Computed values

When a free-standing (-111) film of 3 cation layers cut from monoclinic (P21/c) Hf0.5Zr0.5O2 (Hf and Zr in alternate planes, with 4 H2O taken up on each face per 44 Å² cell) is calculated with PBEsol on r²SCAN+rVV10 geometries (remark: the same calculation in r2SCAN+rVV10 missed its lab check), the specific surface energy (mean of both faces, relative to the crystal and free H2O at 0 K) is -0.51 J/m^2 and the ΔE per adsorbed H₂O with respect to the clean film (negative when adsorption is favored) is -1.126 eV.